According to r2SCAN meta-GGA, a substitutional phosphorus impurity at the bismuth site in Bi2Zn2Ba (space group I4/mmm) (dopant: P, 10%) has a N(E) within ~0.4 eV of E_F of 0.245 states/eV per atom. At the HSE06 hybrid DFT level, the PtRu6Nb5 (001) surface (space group Immm) (film 19.0 angstroms in thickness) shows a calculated band-gap energy of 0.00 eV. At the DFT (PBEsol) level, the MoScO2 (10-10) surface (space group R-3m) (film 3.5 angstroms in thickness) shows a mean NN distance of 1.926 Å, a slab thickness between the outermost nuclei of 2.933 Å and a closest atom–atom distance of 1.822 Å. According to PET-MAD-S 1.6 (machine-learned potential), Ga2CuAsTe2 (space group I-4m2) (remark: without LO-TO splitting) has a maximum zone-center phonon frequency (no LO-TO splitting) of 246 cm-1. According to HSE12+SOC, the (100) surface of Rb2MgClBr3 (space group Immm) (7.5 Å film) has a calculated band-gap energy of 4.73 eV. At the DFT (PBEsol) level, MgFe4Sn6 (space group I-42m) shows a cell volume per atom of 18.4 Å³/atom. According to PBEsol+DMFT, GaFe6 (space group R-3m) has a maximum dynamically screened moment of a d shell in the paramagnetic state of 2.210 μ_B and a maximum instantaneous local moment of a d shell of 2.554 μ_B. At the r²SCAN+SOC level, a neutral silver-on-zinc antisite (site 1 of 2) in Zn2CuAg (space group I-4m2) (36-atom supercell, elemental reference states) shows a formation enthalpy of 0.29 eV. At the r²SCAN+rVV10 level, the CoVSi (11-20) surface (space group R-3m) (film 7.5 angstroms in thickness) (remark: doubtful) shows a calculated band-gap energy of 0.00 eV. At the HSE06 hybrid DFT level, the ordered Ba0.8Ca0.2Te (11-20) surface (space group R-3m) (film 7.2 angstroms in thickness) shows a mean NN distance of 3.356 Å, a slab thickness between the outermost nuclei of 5.009 Å and a closest atom–atom distance of 3.120 Å. According to HISS, the CoTi (100) surface (space group Pnma) (film 7.8 angstroms in thickness) has a calculated band-gap energy of 0.00 eV. In experiments on bulk CoTi (Pm-3m), the band gap is 0 eV (a metal, no gap). According to DFT (PBEsol), a substitutional zinc impurity at the magnesium site (next to 3 Se and 1 Te) in Cd4Mg2Se3Te3 (space group Cm) (1 out of 6) has a calculated widest DOS gap near the Fermi level E_F of 0.493 eV and a calculated E_LUMO − E_HOMO of 0.493 eV. According to HSE06 hybrid DFT, FeSi-type OsSi (space group P213) (remark: doubtful: two programs disagree under PBEsol) has a direction-averaged hole mass m_h (harmonic mean) of 0.791 m₀. According to r²SCAN+SOC, a neutral Zr vacancy (next to 1 Bi and 11 Zr) in Zr8Bi (space group I4/mmm) (27-atom cell, Zr-rich) (remark: doubtful: it includes the strain energy of another functional's geometry) has a formation enthalpy of 2.33 eV. At the r2SCAN meta-GGA level, a neutral cobalt-on-gallium antisite in GaCoRuTa (space group F-43m) (cell size N_atoms = 32) shows a N(E) within ~0.4 eV of E_F of 0.358 states/eV per atom, an electron spin polarization in an energy window around E_F of 83.07 %, a total magnetization of the cell of 10 μ_B and a largest atomic spin magnetic moment of 2.070 μ_B. At the r²SCAN+D3(BJ)+SOC level, the Ni3Ti-type Pt3Zr (0001) surface (film 16.2 angstroms in thickness) (remark: doubtful: it includes the strain energy of another functional's geometry) shows a specific surface energy of 2.52 J/m^2. According to DFT (PBEsol), the (100) surface of BaAl2Te4 (space group P4/nbm) (4.2 Å film) has a specific surface energy of 0.24 J/m^2. At the r2SCAN meta-GGA level, TiNb4TaC3 (space group Cm) shows a N(E) within ~0.4 eV of E_F of 0.380 states/eV per atom. At the r2SCAN meta-GGA level, a neutral Ga vacancy (site 1 of 3) in Mg2PdGa8 (space group P4/mmm) (33-atom cell) shows an average outward movement of the atoms coordinating the defect site of -0.173 Å and a maximum host-atom displacement Δr_max of 1.234 Å. According to r2SCAN meta-GGA, Ti2CoCu (space group P4mm) has a unit cell dimension a of 3.054 Å and a c-axis length of 5.934 Å. According to MS1, a neutral vacant gold site (site 3 of 3) in ordered SrAu2In0.5Ga1.5 (space group P-4m2) (30-atom supercell, elemental reference states) (remark: doubtful: it includes the strain energy of another functional's geometry) has a formation enthalpy of 1.68 eV. At the DFT (PBEsol) level, a (110)-oriented film of RhW (roughly 8 Å in thickness, a {100} face of the cubic parent, outermost rhodium substituted with cobalt) shows a work function Φ of 4.52 eV. At the optB88-vdW level, a neutral Si-on-Ge antisite (next to 2 Ge and 2 Sn) in Sn5Ge5Si2 (space group Cm) (36-atom cell, from the pure elements) (remark: doubtful: it includes the strain energy of another functional's geometry) shows a formation enthalpy of 0.09 eV. According to MS-B86bl, an ultrathin sheet of ordered Hf0.75Ti0.25Te2 (space group R-3m) (1 monolayer) (remark: doubtful) has a N(E) within ~0.2 eV of E_F of 0.230 states/eV per atom.